Q: What does rigid-ion Morse (force field) give for ilmenite-type ZnGeO3 [R-3] (+1.5% shear strain between [1-100] and [0001])?
A: The strain energy per atom is 0.386 meV atom⁻¹ and the shear stress component is 0.840 GPa.

Q: What does PBEsol+SOC give for Ag2 Bi2 Cu1 Fe1 O8 [P-4]?
A: The near-Fermi-level density of states (DOS, window half-width ≈ 0.4 eV) is 0.393 states/eV per atom, the maximum spin magnetic moment on a single atom is 2.618 μ_B and the maximum magnitude of the site-projected orbital moment is 0.023 μ_B.